[r2SCAN on HSE06 geometries] silicon-I, Cr–B defect pair (Cr_{i}–B_{Si}), charge +1, spin 2, about Cs symmetry, nucleus: Si with 1 B at 2.09 Å and 3 Si at 2.39 Å, 4.32 Å from the atom with the most spin: spin-up minus spin-down electron count in the atom's Voronoi cell = 0.002 electrons